Computed values

TlCuO [C2/m, No. 12] by r²SCAN+U → formation energy from the elements -0.60 eV per atom
Lu2PSe [P4/mmm] by r²SCAN+rVV10 → formation energy from the elements -1.88 eV per atom
PdBr<sub>2</sub> [P2<sub>1</sub>/c, No. 14] by r2SCAN → formation energy from the elements -0.43 eV per atom [observed: formation enthalpy = -104.2 kJ/mol (298 K)]
NiTeO3 [R-3] by r²SCAN+U → formation energy from the elements -1.21 eV per atom
ZrMo<sub>2</sub>O<sub>8</sub> [P-3m1, No. 164] by r²SCAN+rVV10 → formation energy from the elements -2.53 eV per atom
Mg<sub>3</sub>Si<sub>2</sub> [R-3c, No. 167] by r2SCAN → formation energy from the elements -0.07 eV per atom
Ga<sub>3</sub>Ge<sub>2</sub>As<sub>2</sub> [Cm, No. 8] by PBEsol → formation energy from the elements -0.13 eV per atom
In<sub>3</sub>SbTe<sub>2</sub> [Immm, No. 71] by r²SCAN+rVV10 → formation energy from the elements -0.32 eV per atom